DFT results

r²SCAN predicts that monoclinic Ti2Cr4Zn3C3 (titanium chromium zinc carbide) [C2/c, no. 15] has a plasma frequency of 1.21 eV, a rms Fermi velocity of 1.70 ×10⁵ m/s, a resistivity times mean free path of 66.8 ×10⁻¹⁶ Ω m², a lowest plasma frequency of 1.06 eV, a highest plasma frequency of 1.35 eV and a resistivity times mean free path along best axis of 59.0 ×10⁻¹⁶ Ω m². r²SCAN gives tetragonal CrSb2F [I4/mmm, no. 139] a plasma frequency of 3.48 eV, a rms Fermi velocity of 6.20 ×10⁵ m/s, a resistivity times mean free path of 26.7 ×10⁻¹⁶ Ω m², a lowest plasma frequency of 2.78 eV, a highest plasma frequency of 3.78 eV and a resistivity times mean free path along best axis of 23.4 ×10⁻¹⁶ Ω m².